Q: What does r2SCAN + Boltzmann transport with a constant relaxation time give for cubic Be2Ta in No. 227 (DFT-r2SCAN optimised crystal structure) (remark: this method missed its lab check on Hall coefficients for a constant mean free path; the mean Hall coefficient's sign depends on the scattering that is assumed)?
A: The weak-field ordinary Hall coefficient at 295 K is 0.082 ×10⁻¹⁰ m³/C.

Q: What does r2SCAN with a full core hole give for an O atom (neighbours Ga at 1.80 Å (which has 4 O), Zn at 1.87 Å (4 O), In at 2.20 Å (6 O); 3.53 Å from the defect) at an O vacancy (charge 0; the missing O was bonded to 1 Ga and 2 Zn; nearest metals Zn at 1.8 Å, Zn at 2.4 Å, Ga at 3.5 Å, Zn at 3.6 Å and Zn at 3.6 Å) in amorphous InGaZnO4 (remark: such values missed their lab check; a learned potential made the glass; it may ionize in a larger cell; includes a lasting rearrangement of the glass)?
A: The change in oxygen K-edge X-ray absorption onset energy from that of the same atom without the defect is -0.30 eV and the O K-edge XANES centroid shift (same atom, with defect minus without) is 0.27 eV.

Task: estimate the DFT-r2SCAN result for H_i defect in amorphous In-Ga-Zn oxide, cation ratio In:Ga:Zn = 4:1:1 (site average, O bonded to 3×In + 1×Ga) (remark: a learned potential made the glass; not checked against measurements).
Answer: energy referenced to the average over O sites, charge +1 0.17 eV

Task: estimate the r2SCAN+rVV10 on rescaled rev-vdW-DF2 geometries result for Cl in place of one Ti atom 4.2 Å below the TiN(100) surface (remark: the same calculation in rev-vdW-DF2 missed its lab check on pure metals; run without spin, though it may be magnetic).
Answer: ΔE for host + HCl(g) → host with Cl replacing one Ti + ½ H2(g) + Ti(s) 8.83 eV

Task: estimate the scalar-relativistic CCSD(T) result for an isolated system of one neutral helium atom and one neutral lanthanum atom (lowest state found, head-on (180° c.m. scattering), c.m. energies) (remark: not checked against measurements).
Answer: classical turning point at 1 eV 1.938 Å, classical turning point at 3 eV 1.640 Å, classical turning point at 10 eV 1.313 Å, classical turning point at 30 eV 1.000 Å, classical turning point at 100 eV 0.710 Å and classical turning point at 300 eV 0.487 Å

Task: estimate the B2GP-PLYP-D3(BJ)//ωB97X-D3(BJ) result for gaseous HfMe2 (name: dimethylhafnium) (remark: the spin-orbit correction may lower a closed shell slightly too much).
Answer: relative electronic energy of the triplet (singlet = 0) 0.46 eV

Task: estimate the a mean-field microkinetic model on optB88-vdW//rev-vdW-DF2 (worse than guessing on published processes) result for ALD of Mo (thermal mode, substrate Mo(110), reactant 1 Mo((CH3)3CN)2(N(CH3)2)2, reactant 2 NH3) (doses: 10 Pa for 2 s then 100 Pa for 10 s, with 5 s purges) (remark: this model missed its lab check; the model has no sink for the precursor's carbon, so any that stays limits growth; saturation is unsure, as dense layers rebuild the surface; no growth of Mo, with solid C favoured; that may be false, as this functional puts deposition too far uphill).
Answer: net per-cycle Mo growth at 100 °C 0.00 atoms/nm², net per-cycle Mo growth at 200 °C 0.00 atoms/nm², net per-cycle Mo growth at 300 °C 0.00 atoms/nm² and net per-cycle Mo growth at 400 °C 0.00 atoms/nm²

Q: What does LAK on r2SCAN geometries give for an O atom (bonded to 1 Ga and 2 Zn; to 2 Ga and 1 Zn without the defect; 3.40 Å from the defect) at interstitial H (charge +1; as a hydroxyl; nearest metals Ga at 2.4 Å, Ga at 2.4 Å, Ga at 2.7 Å, Ga at 2.8 Å and Ga at 3.2 Å) in amorphous phase of In-Ga-Zn-O with 1:2:1 cation stoichiometry (remark: such values missed their lab check; a learned potential made the glass; includes a lasting rearrangement of the glass)?
A: The NQCC C_Q for ¹⁷O is -2.91 MHz.

Task: estimate the scalar-relativistic CCSD(T) result for an isolated system of one neutral tellurium atom and one neutral tantalum atom (ΔE = E_pair − ΣE_atom, lowest electronic state identified) (remark: not checked against measurements; lacks spin-orbit coupling, which matters here).
Answer: interatomic potential energy U(r) at r = 1.8 Å 7.603 eV, interatomic potential energy U(r) at r = 2 Å 0.110 eV and interatomic potential energy U(r) at r = 2.2 Å -2.929 eV

Task: estimate the r2SCAN+rVV10 with PBEsol's Born charges and ε∞ result for perovskite SrTiO3:Hf (1 Hf_Ti per 4 f.u.) ((111) film at 0% biaxial strain, space group P1, pseudocubic axes a ≤ b ≤ c, single domain at 0 K and fixed strain) (remark: this method missed its lab check; for one orientation of the dopants; the cell is polar, so this may be a frozen ferroelectric's response; omits the quantum motion that keeps real SrTiO3 non-polar).
Answer: lowest principal static k-value 50.4, intermediate principal static dielectric constant 124 and largest principal zero-frequency dielectric constant 183

Q: What does HSE06//r2SCAN+rVV10 give for the reaction F(g) → F(surface) on diamond (100) surface, initially bare with (2×1) symmetric dimers, with 11.9 × 10¹⁴ F atoms/cm² adsorbed (1.01 nm² surface cell) (remark: r2SCAN+rVV10 missed its lab check on metals; r2SCAN+rVV10's magnetism here may be an artefact)?
A: The integral reaction energy at this coverage, averaged from zero coverage is -4.56 eV.

Q: What does RPBE ΔSCF on r2SCAN+rVV10 geometries give for a Cl atom (bonded to 3 Rh of the surface) of reacted SiMeCl3 (split into CH3Cl2Si (on Rh) and Cl (on Rh)) on adsorbate-free Rh(111) (1.01 nm⁻² coverage) (remark: not checked against measurements; other products may be lower)?
A: The core-level Cl 2p3/2 binding-energy shift (relative to Cl bonded to Si in gaseous SiMeCl3, after adding the adsorbate-free surface's work function) is -2.49 eV.

Task: estimate the DFT-HSE06 result for a F–F defect pair (F_i–F_i) in wurtzite gallium mononitride (energetically preferred configuration in each charge state) (remark: not checked against measurements).
Answer: lowest of the three principal elastic dipole components, charge -1, Fermi level pinned to the VBM (positive = lattice dilation) 13.3 eV, middle eigenvalue of the elastic dipole tensor, charge state -1, E_F at the valence band maximum (positive for lattice expansion) 14.6 eV and maximum eigenvalue of the elastic dipole tensor P_ij for q = -1 and E_F = E_VBM (positive = expansive) 31.7 eV

Q: What does DD-PBE0 give for an interstitial N2 molecule in amorphous In-Ga-Zn oxide (In:Ga:Zn = 1:4:1) (cavity-adjacent position occupied in the 0 charge state by molecular N2, both N atoms uncoordinated by metal, ε_F at the CBM, chemical potential taken from N2 gas) (remark: a learned potential made the glass; not checked against measurements; without dispersion; one site in one model)?
A: The charged-state formation energy (q = 0) is 0.68 eV.

Task: estimate the optB88-vdW on rev-vdW-DF2 geometries result for an ordered monolayer of the alcohol C12H26O (R-OH → RO* + H*, R = dodecyl, H* on a surface anion) on pristine m-HfO2(-111) (remark: not checked against measurements; a small difference, which magnifies errors; at one density or more, protons moved, so the layer isn't quite the equation's product).
Answer: differential reaction energy per molecule from 2.29 to 4.58 molecules/nm² (negative = favorable) -2.6 eV

Q: What does r2SCAN+rVV10 give for wurtzite ZnO alloyed with Mg at 50% of the cation sites ((0001) thin film under 0% biaxial strain, one quasirandom Zn24Mg24O48 supercell) (remark: not checked against measurements)?
A: The v_L along c at constant D is 7.08 km s⁻¹.

Task: estimate the HSE06-D3(BJ)//r2SCAN+rVV10 result for the etch step *InF2 + HCl(g) → *InF2-Cl + H (on 1 O) (HCl splitting its H-Cl bond) on In2O3(111) (bixbyite, fluorinated, 3.4 bridging F/nm²) (1.78 nm² surface cell) (remark: not checked against measurements).
Answer: relative energy of the product (separated reactants = 0) -1.43 eV

Q: What does DFT-r2SCAN give for an O atom (neighbours Ga at 1.85 Å (which has 4 O), Ga at 1.89 Å (4 O), In at 2.40 Å (6 O); 2.05 Å from the defect) at an O vacancy (charge +1; the missing O was bonded to 1 In, 1 Ga and 1 Zn; nearest metals Zn at 1.7 Å, Ga at 2.0 Å, In at 2.2 Å, Ga at 2.8 Å and Zn at 3.5 Å) in amorphous phase of In-Ga-Zn-O with 2:1:1 cation stoichiometry (remark: a learned potential made the glass; it may ionize in a larger cell; this form is never the stable one in HSE06)?
A: The s-projected atomic spin population (PAW sphere) is 0.005 electrons and the p-electron spin moment of the atom within its PAW sphere is 0.042 electrons.

Task: estimate the HSE06 on r2SCAN+rVV10 geometries result for Pca2₁ Hf0.5Zr0.5O2 with 3.12% Ba on cation sites, compensated by vacancies on 1.56% of O sites (at zero stress, one Zr16Hf15BaO63 SQS realization, spatially uniform switching, roles of polar and spacer layers exchanged).
Answer: calculated VBM–CBM gap (at the transition state) 5.5 eV

Q: What does r2SCAN+rVV10 give for a gain peak (mostly the Si-H stretch of SiH2 bonded to two O) in the infrared difference spectrum (after less before, reacting groups only, field normal to the surface, 20 cm-1 line width) of the step O-H* + O-SiH3* → (O)2SiH2* + H2 (earlier: SiH3(NiPr2) binds at O-H and loses NiPr2 as HNiPr2) on amorphous SiO2 with 4.1 OH per nm² (1.5 nm² cell) (remark: not checked against measurements; one small patch, and a learned potential made the glass; the product may have lower forms)?
A: The integrated absorption intensity A gained per cell, as for one IR line of equal height is 72 km/mol.

Q: What does RPBE//rev-vdW-DF2 give for the reaction Ti(N(CH3)2)3(Cp)* → Ti(N(CH3)2)2(Cp)* + N(CH3)2* on Si-terminated C54-TiSi2(111) (remark: the reactant is unbound in this method, so this means little)?
A: The activation energy (E_a) relative to the adsorbed reactant state is 0.64 eV.

Q: What does DFT-r2SCAN give for cubic aluminium arsenide (AlAs) in No. 216 (under (111)[11-2] shear, all other stress components relaxed) (remark: this method missed its lab check; another distortion may set in much earlier)?
A: The ideal shear strength τ_max (first peak of true stress vs. strain) is 6.80 GPa and the normalized ideal shear strength τ_max/G is 0.187.

Q: What does ωB97M-V//ωB97X-D3(BJ) give for the gas-phase dissociation iPrOH → OiPr + H (parent molecule: isopropanol) (remark: not checked against measurements)?
A: The dissociation energy at 0 K is 4.42 eV.

Task: estimate the PBE0-D3(BJ) result for the gas-phase reaction InCl3(PMe3) → InCl3 + PMe3.
Answer: r(In-P), leaving ligand, reactant geometry 2.584 Å, cumulative Wiberg-Mayer bond order of the leaving ligand to the remaining fragment 0.61, compliance-based force constant of the bond that breaks 100 N/m, Bader fragment charge of the leaving ligand before dissociation 0.33 e and electronic dissociation energy to unrelaxed fragments 201 kJ/mol